DFT results

Task: estimate the HSE06 result for monoclinic Ga4Y3GdO12 (Pm, #6).
Answer: directional harmonic mean hole mass ⟨1/mh*⟩⁻¹ 1.148 m_0 and highest spin magnetic moment among all atomic sites 6.928 μ_B

Task: estimate the CHGNet 0.3.0 (machine-learned potential) result for monoclinic ordered Pb2ZnSe1.5Te1.5 (Cm, #8) (at 1.5 GPa).
Answer: cell volume per atom 30 Å³ per atom

Q: What does SOGGA11 give for monoclinic vanadium(III) bromide (C2/m, #12) (spins ferromagnetic)?
A: The DOS within ~0.4 eV of EF is 0.814 states/eV per atom, the spin polarisation near the Fermi level is 100 % and the highest spin magnetic moment among all atomic sites is 1.854 μ_B.

Q: What does r2SCAN give for monoclinic NiPd5Ge4 (Pm, #6) (-0.75% uniaxial strain along [100])?
A: The DOS within ~0.2 eV of EF is 0.190 states/eV per atom, the E_strained − E_unstrained is 0.118 meV per atom and the σ (uniaxial, tension positive) is -0.508 GPa.

Task: estimate the r2SCAN result for Ba4Se3 (R-3m) (remark: without LO-TO splitting).
Answer: ω_max(Γ) 139 1/cm

Task: estimate the PBEsol result for Ca5Au2 (C2/c).
Answer: DOS within ~0.4 eV of EF 0.829 states/eV per atom

Q: What does r2SCAN+rVV10 give for rhombohedral SbAlPAs (R3m, #160)?
A: The density is 4.331 g/cm^3, the mean nearest-neighbor separation is 2.372 Å, the cell parameter a is 3.520 Å, the c lattice constant is 27.30 Å and the average distance from the Al site to its 4 nearest neighbors is 2.325 Å.

Q: What does MACE-MPA-0 (machine-learned potential) give for trigonal PdCo2Fe3 (P-3m1, #164)?
A: The lowest zone-centre optic mode frequency (negative when imaginary) is 126.2 1/cm.

Task: estimate the mBEEF result for hexagonal Bi2SnHf6 (P-62m, #189).
Answer: formation energy from the elements -0.2 eV per atom

Q: What does rev-vdW-DF2 give for tetragonal Zr3Te2 (I4/mmm, #139)?
A: The lowest zone-centre optic mode frequency (negative when imaginary) is 61.93 1/cm.

Q: What does TASK give for hexagonal In2PdY6 (P-62m, #189)?
A: The DOS within ~0.2 eV of EF is 1.082 states/eV per atom.

Task: estimate the rev-vdW-DF2 result for triclinic C7H9NO2S (P1, #1).
Answer: conduction-band effective mass 7.49 m_0